Computed values

Q: What does r2SCAN on r2SCAN+rVV10 geometries give for a C atom (in CH3; bonded to 3 H, and to C of the surface) of reacted AlMe3 (split into C2H6Al (on O) and C2H6 (with CH3 from the slab, with no bond to the surface)) on (101) surface of α-cristobalite SiO2 with OCH3 at a coverage of 4.9 nm⁻² (coverage 0.61 × 10¹⁴ cm⁻²) (remark: other products may be lower)?
A: The ground-state partial charge on C from Bader analysis is -0.03 e, the Q_Bader of C (final state, incl. core-hole charge) is -1.12 e and the adsorbate's uptake of Bader electrons in response to core ionisation (overstates the charge transfer) is 0.63.